r2SCAN with half a core hole run on a-InGaZnO4, O atom (neighbours Ga at 1.89 Å (which has 5 O), In at 2.07 Å (6 O), In at 2.28 Å (6 O), In at 2.52 Å (6 O)), undefected host, quenched structure no. 1, broadening width 1 eV, energies corrected to reproduce the experimental peak in ZnO (remark: not checked against measurements; a learned potential made the glass) finished: σ_peak (O K-edge absorption, 1st of 3 peaks) = 0.90 Mb, absolute height of the 2nd of 3 peaks in the oxygen K-edge absorption spectrum = 0.85 Mb, maximum cross-section of the 3rd of 3 peaks in the O K-edge absorption spectrum = 0.99 Mb